Within r2SCAN+rVV10, the reaction Al-O + CH3OH → Al-OCH3 + H-O of one molecule with one Al-O bond in LaAlO3 in non-crystalline form (at one 1.81 Å bond picked as typical, with the attacked Al bonded to 4 O, and the leaving O to 2 Al and 2 La at angles of 94°, 97° and 158° to the bond, at the transition state) (remark: a learned potential made the glass; other bonds change too; the attacked bond doesn't fully break) is found to have a Bader atomic charge Q of the attacked aluminum centre of 2.47 e, a Bader charge of the leaving oxygen of -1.54 e, a partial charge (Bader) on the molecule's O of -1.28 e and a net Bader charge on the transferring H of 0.63 e.